DFT results

## VAlO<sub>4</sub> (P2/c, No. 13), Ge atom occupying an Al lattice site (Ge<sub>Al</sub>), 1 out of 4
r2SCAN+D3(BJ)-ATM results
remark: doubtful
calculated width of the largest electronic gap close to E<sub>F</sub>: 1.324 eV